gaseous CoCl(CO)2, name: dicarbonylchlorocobalt; PBE0-D3(BJ)//ωB97X-D3(BJ) (remark: the singlet is spin-contaminated, so the true gap is probably about twice this); electronic energy of the singlet relative to the triplet: 0.52 eV
gaseous BH2⁻, triplet, anion of: boron dihydride; B2GP-PLYP-D3(BJ)//ωB97X-D3(BJ) (remark: a ground state's spin is unsure); electronic energy of the singlet relative to the triplet: 0.08 eV
gaseous ZrCp(NH2), name: amido(cyclopentadienyl)zirconium; r2SCAN-D4//ωB97X-D3(BJ) (remark: the singlet is spin-contaminated, so the true gap is probably about twice this); electronic energy of the singlet relative to the triplet: 0.17 eV
gaseous Zr(SH)⁺, triplet, cation of: (sulfanyl)zirconium; PBE0-D3(BJ)//ωB97X-D3(BJ) (remark: the singlet is spin-contaminated, so the true gap is probably about twice this); electronic energy of the singlet relative to the triplet: 0.23 eV
gaseous OsS2, name: osmium disulfide; ωB97M-V//ωB97X-D3(BJ) (remark: the singlet is spin-contaminated, so the true gap is probably about twice this); electronic energy of the singlet relative to the triplet: 0.24 eV
gaseous Zn(NEt2)⁺, triplet, cation of: (diethylamido)zinc; r2SCAN-D4//ωB97X-D3(BJ) (remark: the singlet is spin-contaminated, so the true gap is probably about twice this; the ion is at best metastable); electronic energy of the singlet relative to the triplet: 0.05 eV
gaseous Ta(NEtMe)2⁺, triplet, rearranged, cation of: bis(ethylmethylamido)tantalum; PBE0-D3(BJ)//ωB97X-D3(BJ) (remark: the singlet is spin-contaminated, so the true gap may differ much; a ground state's spin is unsure); electronic energy of the singlet relative to the triplet: 0.10 eV
gaseous Rh(O2CH), name: (formato)rhodium; ωB97M-V//ωB97X-D3(BJ) (remark: the singlet is spin-contaminated, so the true gap may differ much); electronic energy of the singlet relative to the triplet: 0.22 eV
gaseous ZrCl⁺, triplet, cation of: zirconium monochloride; PBE0-D3(BJ)//ωB97X-D3(BJ) (remark: the singlet is spin-contaminated, so the true gap is probably about twice this); electronic energy of the singlet relative to the triplet: 0.22 eV
gaseous NbOBr, name: bromooxoniobium; r2SCAN-D4//ωB97X-D3(BJ) (remark: the singlet is spin-contaminated, so the true gap is probably about twice this); electronic energy of the singlet relative to the triplet: 0.22 eV
gaseous RuH2, name: ruthenium dihydride; r2SCAN-D4//ωB97X-D3(BJ) (remark: the singlet is spin-contaminated, so the true gap is probably about twice this); electronic energy of the singlet relative to the triplet: 0.33 eV
gaseous TaCl2⁺, triplet, cation of: tantalum dichloride; r2SCAN-D4//ωB97X-D3(BJ) (remark: the singlet is spin-contaminated, so the true gap is probably about twice this); electronic energy of the singlet relative to the triplet: 0.18 eV
gaseous ZrI3⁻, triplet, anion of: zirconium triiodide; ωB97M-V//ωB97X-D3(BJ) (remark: the singlet is spin-contaminated, so the true gap may differ much; a ground state's spin is unsure); electronic energy of the singlet relative to the triplet: 0.14 eV
gaseous MoH2Cl3⁻, triplet, anion of: trichlorodihydridomolybdenum; r2SCAN-D4//ωB97X-D3(BJ) (remark: the singlet is spin-contaminated, so the true gap may differ much); electronic energy of the singlet relative to the triplet: 0.37 eV
gaseous Ni(acac)⁻, triplet, anion of: (acetylacetonato)nickel; B2GP-PLYP-D3(BJ)//ωB97X-D3(BJ) (remark: the singlet is spin-contaminated, so the true gap is probably about twice this); electronic energy of the singlet relative to the triplet: 0.19 eV
gaseous TiF(NH3)⁺, triplet, cation of: amminefluorotitanium; PBE0-D3(BJ)//ωB97X-D3(BJ) (remark: the singlet is spin-contaminated, so the true gap is probably about twice this); electronic energy of the singlet relative to the triplet: 0.27 eV
gaseous PdF2, name: palladium difluoride; PBE0-D3(BJ)//ωB97X-D3(BJ) (remark: the singlet is spin-contaminated, so the true gap may differ much; a ground state's spin is unsure); electronic energy of the singlet relative to the triplet: 0.11 eV
gaseous Nb(O)H2⁻, triplet, anion of: dihydridooxoniobium; B2GP-PLYP-D3(BJ)//ωB97X-D3(BJ) (remark: the singlet is spin-contaminated, so the true gap is probably about twice this); electronic energy of the singlet relative to the triplet: 0.18 eV
gaseous W(O)H⁺, triplet, cation of: hydridooxotungsten; ωB97M-V//ωB97X-D3(BJ) (remark: the singlet is spin-contaminated, so the true gap is probably about twice this); electronic energy of the singlet relative to the triplet: 0.35 eV
gaseous RhO⁺, triplet, cation of: rhodium monoxide; B2GP-PLYP-D3(BJ)//ωB97X-D3(BJ) (remark: the singlet is spin-contaminated, so the true gap is probably about twice this); electronic energy of the singlet relative to the triplet: 0.35 eV
gaseous Ta(NMe2)2⁻, triplet, anion of: bis(dimethylamido)tantalum; B2GP-PLYP-D3(BJ)//ωB97X-D3(BJ) (remark: the singlet is spin-contaminated, so the true gap is probably about twice this; spin-contaminated); electronic energy of the singlet relative to the triplet: 0.13 eV
gaseous Ge(dmamp)⁻, triplet, rearranged, anion of: (1-dimethylamino-2-methyl-2-propoxo)germanium; r2SCAN-D4//ωB97X-D3(BJ); electronic energy of the singlet relative to the triplet: 0.62 eV
gaseous IrOF2⁻, triplet, anion of: difluorooxoiridium; r2SCAN-D4//ωB97X-D3(BJ) (remark: the singlet is spin-contaminated, so the true gap may differ much); electronic energy of the singlet relative to the triplet: 0.18 eV
gaseous Ni(acac)⁺, triplet, cation of: (acetylacetonato)nickel; PBE0-D3(BJ)//ωB97X-D3(BJ) (remark: the singlet is spin-contaminated, so the true gap may differ much); electronic energy of the singlet relative to the triplet: 0.16 eV